First-principles data

## NiGeO2 (P4/nmm, No. 129)
MN12-L results
computed band-gap energy: 0.21 eV